DFT results

Formula; System; Theory; Remark; Result
gaseous RuI; name: ruthenium monoiodide; ωB97X-D3(BJ); -; "zero-point energy 0.009 eV; harmonic wavenumber 146 cm-1"
Sb-doped Pbcn Hf0.5Zr0.5O2 (12.5 cat.% Sb) with compensating O vacancies on 3.12% of O sites; σ = 0, single SQS configuration, Hf14Zr14Sb4O62; r2SCAN+rVV10; not checked against measurements; theoretical band gap (counting any defect levels) 2.60 eV